Computed values

With DFT-PBEsol, we obtain for AlScCu₂Se₄ (I4̄2m) (biaxially strained by +1.5% in the (001) plane, cell otherwise fixed) (remark: without LO-TO splitting) a highest Γ-point phonon frequency of 332 cm^-1.
With PET-OMAD-S (machine-learned potential), we obtain for SnCsH (Ama2) (remark: without LO-TO splitting) a highest Γ-point phonon frequency of 1489 cm^-1.
Calculations on Ti2CoGa (F-43m) with DFT-r2SCAN (remark: doubtful; without LO-TO splitting) yield a highest Γ-point phonon frequency of 286 cm^-1.
Calculations on ordered Cd₀.₂₅Mg₀.₇₅O (R3̄m) with DFT-PBEsol (remark: without LO-TO splitting) yield a highest Γ-point phonon frequency of 615 cm^-1.
Calculations on Ga₅RhLa (P4/mmm) with DFT-PBEsol (remark: without LO-TO splitting) yield a highest Γ-point phonon frequency of 228 cm^-1.
With DFT-r2SCAN, we obtain for ordered Mg₀.₅Hg₀.₅Se (P2₁/m) (remark: without LO-TO splitting) a highest Γ-point phonon frequency of 316 cm^-1.
With DFT-r2SCAN, we obtain for ZnGa2GeN4 (I-42m) (remark: without LO-TO splitting) a highest Γ-point phonon frequency of 734 cm^-1.
With PET-OMat-S (machine-learned potential), we obtain for InCu₄Lu (F4̄3m) (remark: without LO-TO splitting) a highest Γ-point phonon frequency of 272 cm^-1.